With ωB97M-V/C-PCM//B3LYP-D4, we obtain for the rupture of the silicon-silicon bond in SiH(OSiH3)2-SiH3 (a molecular model of native oxide on Si) on attack by the NH2O⁻ ion in water (3 additional explicit H₂O, etchant at 1 mol L⁻¹, associative reaction path) (remark: this method missed its lab check; the change with temperature is unreliable) a log10 of the pseudo-first-order Eyring rate constant per bond in s⁻¹ at 80 °C and 1 mol/L etchant of 7.4.
With DLPNO-CCSD(T)/CBS//B3LYP-D4 plus ωB97M-V/SMD solvation, we obtain for Si–Si bond scission by OH⁻ in water for the silicon model cluster Si(OH)3–SiH2F (3 additional explicit H₂O, etchant at 1 mol L⁻¹, associative reaction path) (remark: this method missed its lab check; the change with temperature is unreliable) a log10 of the pseudo-first-order Eyring rate constant per bond in s⁻¹ at 80 °C and 1 mol/L etchant of 5.0.
With r2SCAN-D4/SMD//B3LYP-D4, we obtain for the aqueous cleavage of the Si-Ge bond of Si(SiH3)2(OH)-GeH3 (a cluster model of SiGe) by F⁻ (3 further explicit waters, etchant at 1 mol/L, associative path) (remark: this method missed its lab check; the change with temperature is unreliable; a lower path may exist; ωB97M-V's barriers for Ge and SiGe are far above those from measured etch rates) a log10 of the pseudo-first-order Eyring rate constant per bond in s⁻¹ at 80 °C and 1 mol/L etchant of 4.3.
Calculations on the aqueous cleavage of the Si-Br bond of Si(SiH3)3-Br (a cluster model of silicon after a halogen's etch) by water (helped by F⁻) (3 additional explicit H₂O, etchant at 1 mol L⁻¹, associative reaction path) with r2SCAN-D4/SMD//B3LYP-D4 (remark: this method missed its lab check; the change with temperature is unreliable; rough, as its top isn't a saddle) yield a log10 of the pseudo-first-order Eyring rate constant per bond in s⁻¹ at 80 °C and 1 mol/L etchant of 7.6.
With LC-ωPBE-D3(BJ)/SMD//B3LYP-D4, we obtain for Si–Si bond scission by HF2⁻ in water for the silicon model cluster SiF3–SiH2SiH3 (3 additional explicit H₂O, etchant at 1 mol L⁻¹, associative reaction path) (remark: this method missed its lab check; the change with temperature is unreliable) a log10 of the pseudo-first-order Eyring rate constant per bond in s⁻¹ at 80 °C and 1 mol/L etchant of 1.7.
Calculations on the aqueous oxidation of the Si-Si bond of SiF3-SiH2PH2 (a cluster model of phosphorus-doped silicon) by H2O2 (multistep oxidation in 1 M etchant with 3 extra explicit solvent waters) with PBE0-D3(BJ)/SMD//B3LYP-D4 (remark: this method missed its lab check; the change with temperature is unreliable) yield a log10 of the pseudo-first-order Eyring rate constant per bond in s⁻¹ at 80 °C and 1 mol/L etchant of 5.0.
Calculations on H2O2-mediated In–O bond scission in the In2O3 model cluster In(OH)F(H2O)-OIn(OH)2(H2O) in water without cleavage of the etchant's O–O bond (1 M etchant, 3 more waters treated explicitly, bond from the metal to the incoming group forms first) with ωB97M-V/C-PCM//B3LYP-D4 (remark: this method missed its lab check; the change with temperature is unreliable; the metal has fewer neighbors than in many solids, so may react far more easily than its film; the metal may hold too few waters; ωB97M-V's barriers on metals are below measured ones; forms with a further bridge, which can be much lower, were left out) yield a log10 of the pseudo-first-order Eyring rate constant per bond in s⁻¹ at 80 °C and 1 mol/L etchant of 6.0.
With r2SCAN-D4/SMD//B3LYP-D4, we obtain for HF-induced splitting of SiH(GeH3)2-OH (SiGe model cluster) at its Si–O bond with H3O⁺ as co-reactant under aqueous conditions (with 3 extra water molecules treated explicitly, 1 mol L⁻¹ preassembled etchant, via an associative pathway) (remark: this method missed its lab check; the change with temperature is unreliable) a log₁₀(k_TST/s⁻¹) per bond (80 °C, [preassociated etchant] = 1 M) of 4.3.
With PBE0-D3(BJ)/SMD//B3LYP-D4, we obtain for the aqueous cleavage of the Si-Ge bond of Si(GeH3)(SiH3)(OH)-GeH3 (a cluster model of SiGe) by OH⁻ (3 further explicit waters, etchant at 1 mol/L, associative path) (remark: this method missed its lab check; the change with temperature is unreliable; ωB97M-V's barriers for Ge and SiGe are far above those from measured etch rates) a log10 of the pseudo-first-order Eyring rate constant per bond in s⁻¹ at 80 °C and 1 mol/L etchant of 2.9.
With ωB97M-V/C-PCM//B3LYP-D4, we obtain for Si-O bond breaking by acid hydrolysis (H3O⁺, aqueous) in the Si(CH3)(OH)2-OSiH3 cluster model of a low-dielectric-constant organosilicate (4 additional explicit H₂O, etchant at 1 mol L⁻¹, associative reaction path) (remark: this method missed its lab check; the change with temperature is unreliable; probably too high, as the hydronium must stay beside the bond) a log10 of the pseudo-first-order Eyring rate constant per bond in s⁻¹ at 80 °C and 1 mol/L etchant of -1.1 and a log10 of the pseudo-first-order Eyring rate constant per bond in s⁻¹ at 160 °C and 1 mol/L etchant of -0.4.
Calculations on the aqueous oxidation of the Si-Ge bond of Si(OH)-Ge at a corner of a ten-atom cage cut from silicon and capped with H, as on a (111) face, with Si elsewhere (a cluster model of SiGe) by HO2⁻ (3 further explicit waters, etchant at 1 mol/L, multistep oxidation) with ωB97M-V/C-PCM//B3LYP-D4 (remark: this method missed its lab check; the change with temperature is unreliable; ωB97M-V's barriers for Ge and SiGe are far above those from measured etch rates) yield a log10 of the pseudo-first-order Eyring rate constant per bond in s⁻¹ at 80 °C and 1 mol/L etchant of 6.6.
Calculations on the aqueous cleavage of the Si-N bond of Si(OH)3-NH2 (a cluster model of silicon nitride) by HF2⁻ (2 further explicit waters, etchant at 1 mol/L, associative path) with DLPNO-CCSD(T)/CBS//B3LYP-D4 plus ωB97M-V/SMD solvation (remark: this method missed its lab check; the change with temperature is unreliable; ωB97M-V's Si-N barriers are far below those from measured etch rates) yield a log10 of the pseudo-first-order Eyring rate constant per bond in s⁻¹ at 80 °C and 1 mol/L etchant of 4.4.
With LC-ωPBE-D3(BJ)/SMD//B3LYP-D4, we obtain for SiGe etching by aqueous HF2⁻ plus NH4⁺ (cluster SiH2(OH)-GeH3, Si-Ge bond broken) (with 3 extra water molecules treated explicitly, 1 mol L⁻¹ preassembled etchant, via an associative pathway) (remark: this method missed its lab check; the change with temperature is unreliable; ωB97M-V's barriers for Ge and SiGe are far above those from measured etch rates) a log₁₀(k_TST/s⁻¹) per bond (80 °C, [preassociated etchant] = 1 M) of 1.2.
Calculations on the cleavage of the Ge–O bond by aqueous OH⁻ in the Ge(OH)3-OGe(OH)3 cluster model of GeO2 (no extra explicit H2O, [etchant] = 1 M, associative mechanism) with r2SCAN-D4/SMD//B3LYP-D4 (remark: this method missed its lab check; the change with temperature is unreliable; with so few waters the barrier may be far off) yield a log10 of the pseudo-first-order Eyring rate constant per bond in s⁻¹ at 80 °C and 1 mol/L etchant of 8.0.
With ωB97M-V/C-PCM//B3LYP-D4, we obtain for aqueous-phase Si–Si bond scission in the SiHF2-SiH3 cluster model of Si through acid hydrolysis by H3O⁺ (3 additional explicit H₂O, etchant at 1 mol L⁻¹, associative reaction path) (remark: this method missed its lab check; the change with temperature is unreliable; probably too high, as the hydronium must stay beside the bond) a log10 of the pseudo-first-order Eyring rate constant per bond in s⁻¹ at 80 °C and 1 mol/L etchant of -15.8 and a log10 of the pseudo-first-order Eyring rate constant per bond in s⁻¹ at 160 °C and 1 mol/L etchant of -12.4.
Calculations on the cleavage of the Mo–O bond by aqueous HF2⁻ in the MoO2(OH)-OMoO2OH cluster model of MoO3 (1 M etchant, 4 more waters treated explicitly, bond from the metal to the incoming group forms first) with LC-ωPBE-D3(BJ)/SMD//B3LYP-D4 (remark: this method missed its lab check; the change with temperature is unreliable; the metal has fewer neighbors than in many solids, so may react far more easily than its film; the metal may hold too few waters; ωB97M-V's barriers on metals are below measured ones; forms with a further bridge, which can be much lower, were left out) yield a log10 of the pseudo-first-order Eyring rate constant per bond in s⁻¹ at 80 °C and 1 mol/L etchant of 8.8.
Calculations on the HF2⁻-induced splitting of the Si–N bond of the water-solvated silicon nitride cluster Si(NH2)2(OH)-NHSiH3 (no extra explicit H2O, [etchant] = 1 M, associative mechanism) with LC-ωPBE-D3(BJ)/SMD//B3LYP-D4 (remark: this method missed its lab check; the change with temperature is unreliable; probably overstates the barrier, as another protonated group would leave first; with so few waters the barrier may be far off; ωB97M-V's Si-N barriers are far below those from measured etch rates) yield a log10 of the pseudo-first-order Eyring rate constant per bond in s⁻¹ at 80 °C and 1 mol/L etchant of 1.5.
Calculations on the aqueous cleavage of the Si-Si bond of Si(SiH3)F2-SiH3 (a cluster model of silicon) by water (1 further explicit water, in pure water, direct path with no adduct) with LC-ωPBE-D3(BJ)/SMD//B3LYP-D4 (remark: this method missed its lab check; the change with temperature is unreliable) yield a log10(k_Eyring/s⁻¹) per bond at 80 °C in pure water of -6.5 and a log10(k_Eyring/s⁻¹) per bond at 160 °C in pure water of -4.2.
With r2SCAN-D4/SMD//B3LYP-D4, we obtain for the aqueous reaction Si(OH)3-OH + HF2⁻ (Si–O bond scission) (6 additional explicit H₂O, etchant at 1 mol L⁻¹, associative reaction path) (remark: this method missed its lab check; the change with temperature is unreliable) a log10 of the pseudo-first-order Eyring rate constant per bond in s⁻¹ at 80 °C and 1 mol/L etchant of 4.5.
With ωB97M-V/C-PCM//B3LYP-D4, we obtain for In–P bond oxidation in In(OH)2(H2O)-PH2 (InP cluster model) by aqueous H2O2 (multistep oxidation in 1 M etchant with 4 extra explicit solvent waters) (remark: this method missed its lab check; the change with temperature is unreliable; B3LYP-D4 and ωB97M-V disagree, so the saddle may be misplaced; probably too high, as this functional overestimates saddles with a long O-O bond; the metal has fewer neighbors than in many solids, so may react far more easily than its film; the metal may hold too few waters; ωB97M-V's barriers on metals are below measured ones) a log10 of the pseudo-first-order Eyring rate constant per bond in s⁻¹ at 80 °C and 1 mol/L etchant of -4.9.
Calculations on the aqueous oxidation of the Si-Si bond of SiH2(OH)-SiH3 (a cluster model of silicon) by H2O2 with NH3 (3 further explicit waters, etchant at 1 mol/L, its parts already together, multistep oxidation) with DLPNO-CCSD(T)/CBS//B3LYP-D4 plus ωB97M-V/SMD solvation (remark: this method missed its lab check; the change with temperature is unreliable) yield a log₁₀(k_TST/s⁻¹) per bond (80 °C, [preassociated etchant] = 1 M) of 3.8.
With DLPNO-CCSD(T)/CBS//B3LYP-D4 plus ωB97M-V/SMD solvation, we obtain for the cleavage of the Al–O bond of the aluminum silicate cluster model Al(OH)2(H2O)-OSi(OH)3 by OH⁻ in water (reactants plus 3 explicit H2O, etchant conc. 1 M, hydrolysis route) (remark: this method missed its lab check; the change with temperature is unreliable; the metal has fewer neighbors than in many solids, so may react far more easily than its film; the metal may hold too few waters; ωB97M-V's barriers on metals are below measured ones; forms with a further bridge, which can be much lower, were left out) a log10 of the pseudo-first-order Eyring rate constant per bond in s⁻¹ at 80 °C and 1 mol/L etchant of 4.8.
Calculations on zinc–oxygen bond breaking in Zn(OH)(H2O)2–OIn(OH)2(H2O) on reaction with HF in water (cluster model of an oxide of indium, gallium, zinc or tin, for example IGZO or ITO) (1 M etchant, 3 more waters treated explicitly, bond from the metal to the incoming group forms first) with ωB97M-V/C-PCM//B3LYP-D4 (remark: this method missed its lab check; the change with temperature is unreliable; the metal has fewer neighbors than in many solids, so may react far more easily than its film; the metal may hold too few waters; ωB97M-V's barriers on metals are below measured ones; forms with a further bridge, which can be much lower, were left out) yield a log10 of the pseudo-first-order Eyring rate constant per bond in s⁻¹ at 80 °C and 1 mol/L etchant of 7.2.
Calculations on the aqueous cleavage of the Si-B bond of SiF3-BH3⁻ (a cluster model of boron-doped silicon) by F⁻ (3 additional explicit H₂O, etchant at 1 mol L⁻¹, associative reaction path) with ωB97M-V/C-PCM//B3LYP-D4 (remark: this method missed its lab check; the change with temperature is unreliable; continuum solvation is poor at so high a charge) yield a log10 of the pseudo-first-order Eyring rate constant per bond in s⁻¹ at 80 °C and 1 mol/L etchant of -9.2.
With ωB97M-V/C-PCM//B3LYP-D4, we obtain for the reaction in which peroxyacetic acid oxidizes the Ge–Si bond of Ge(OSiH3)3-SiH3, a molecular model of SiGe underneath its native oxide, in water (multistep oxidation in 1 M etchant with 3 extra explicit solvent waters) (remark: this method missed its lab check; ωB97M-V's barriers for Ge and SiGe are far above those from measured etch rates) a log10 of the pseudo-first-order Eyring rate constant per bond in s⁻¹ at 25 °C and 1 mol/L etchant of 1.9.
Calculations on aqueous-phase scission of the indium–arsenic bond in In(OH)2(H2O)-AsH2 (a molecular model for InAs) by HF (1 M etchant, 6 more waters treated explicitly, bond from the metal to the incoming group forms first) with LC-ωPBE-D3(BJ)/SMD//B3LYP-D4 (remark: this method missed its lab check; the change with temperature is unreliable; the metal has fewer neighbors than in many solids, so may react far more easily than its film; the metal may hold too few waters; ωB97M-V's barriers on metals are below measured ones) yield a log10 of the pseudo-first-order Eyring rate constant per bond in s⁻¹ at 80 °C and 1 mol/L etchant of 2.0.
Calculations on aqueous-phase scission of the indium–nitrogen bond in In(NH2)2(NH3)-NHIn(NH2)2(NH3) (a molecular model for InN) by HF (1 M etchant, 3 more waters treated explicitly, bond from the metal to the incoming group forms first) with LC-ωPBE-D3(BJ)/SMD//B3LYP-D4 (remark: this method missed its lab check; the change with temperature is unreliable; the metal has fewer neighbors than in many solids, so may react far more easily than its film; the metal may hold too few waters; ωB97M-V's barriers on metals are below measured ones; forms with a further bridge, which can be much lower, were left out) yield a log10 of the pseudo-first-order Eyring rate constant per bond in s⁻¹ at 80 °C and 1 mol/L etchant of 5.0.
With r2SCAN-D4/SMD//B3LYP-D4, we obtain for Si–Si bond scission by HF2⁻ in water for the silicon model cluster SiH2(SiH3)–SiH3 (1 additional explicit water molecule(s), etchant 1 mol/L, associative pathway) (remark: this method missed its lab check; the change with temperature is unreliable; with so few waters the barrier may be far off) a log10 of the pseudo-first-order Eyring rate constant per bond in s⁻¹ at 80 °C and 1 mol/L etchant of -3.4.
Calculations on the oxidation of the Si-H bond in the SiGe cluster model Si(GeH3)(SiH3)2-H by aqueous peracetic acid (one-step oxidation, [etchant] = 1 M, 3 extra explicit H2O) with r2SCAN-D4/SMD//B3LYP-D4 (remark: this method missed its lab check; the change with temperature is unreliable; another saddle is lower in this method) yield a log10 of the pseudo-first-order Eyring rate constant per bond in s⁻¹ at 80 °C and 1 mol/L etchant of -2.8.
With ωB97M-V/C-PCM//B3LYP-D4, we obtain for the aqueous cleavage of the Si-N bond of SiF3-NHSiH3 (a cluster model of silicon nitride) by F⁻ (2 further explicit waters, etchant at 1 mol/L, associative path) (remark: this method missed its lab check; the change with temperature is unreliable; ωB97M-V's Si-N barriers are far below those from measured etch rates) a log10 of the pseudo-first-order Eyring rate constant per bond in s⁻¹ at 80 °C and 1 mol/L etchant of 5.1.
With LC-ωPBE-D3(BJ)/SMD//B3LYP-D4, we obtain for the aqueous oxidation of the Si-Si bond of Si(OH)3-SiH2PH2 (a cluster model of phosphorus-doped silicon) by peracetic acid (multistep oxidation in 1 M etchant with 3 extra explicit solvent waters) (remark: this method missed its lab check; the change with temperature is unreliable) a log10 of the pseudo-first-order Eyring rate constant per bond in s⁻¹ at 80 °C and 1 mol/L etchant of -2.0.
Calculations on the aqueous oxidation of the In-P bond of In(OH)2(H2O)-PH2 (a cluster model of InP) by H2O2 with H3O⁺ (3 further explicit waters, etchant at 1 mol/L, its parts already together, multistep oxidation) with ωB97M-V/C-PCM//B3LYP-D4 (remark: this method missed its lab check; the change with temperature is unreliable; probably too high, as this functional overestimates saddles with a long O-O bond; the metal has fewer neighbors than in many solids, so may react far more easily than its film; the metal may hold too few waters; ωB97M-V's barriers on metals are below measured ones) yield a log₁₀(k_TST/s⁻¹) per bond (80 °C, [preassociated etchant] = 1 M) of -2.6.